Calculated properties

r²SCAN+U predicts that TiOF2 (space group No. 183) (element: K) has an average binding energy Eb of K in the voids of the host lattice of 2.40 eV per atom, an average open-circuit voltage (OCV) for K insertion of 2.40 V, a volume increase of the K-filled structure relative to the unfilled host of 2.1 %, a ΔE vs. competing phases (K-filled host) of 135 meV atom⁻¹ and an abs(ΔV)/number of K atoms inserted of 3.9 Å³.